[PBE] TaMo2Cu2Al6 [Cm]: unit cell dimension a = 9.411 angstrom, unit-cell parameter b = 3.706 angstrom, lattice constant c = 9.729 angstrom, crystallographic density Dx = 6.645 g/cm3, mean nearest-neighbour distance = 2.624 angstrom, conventional unit cell angle β = 102.9 °
[PBEsol] Hf₄ZrN₅ [R3̄m, No. 166]: unit cell dimension a = 3.184 angstrom, lattice constant c = 39.02 angstrom, crystallographic density Dx = 12.73 g/cm3, mean nearest-neighbour distance = 2.241 angstrom, minimum first-shell distance around Zr = 2.290 angstrom, first-shell Zr bond distance (max.) = 2.290 angstrom
[PBE+D3(BJ)] CuInBr₄ [C2/m, No. 12], P = 0.5 GPa: unit cell dimension a = 12.42 angstrom, unit-cell parameter b = 3.873 angstrom, lattice constant c = 6.629 angstrom, crystallographic density Dx = 5.272 g/cm3, mean nearest-neighbour distance = 2.658 angstrom, minimum first-shell distance around In = 2.641 angstrom
[PBE+D3(BJ)] HfZrBr4Cl4 [P2], +3% uniaxial strain along [100]: unit cell dimension a = 6.528 angstrom, unit-cell parameter b = 7.558 angstrom, lattice constant c = 6.498 angstrom, crystallographic density Dx = 3.975 g/cm3, mean nearest-neighbour distance = 2.472 angstrom, minimum first-shell distance around Cl = 2.316 angstrom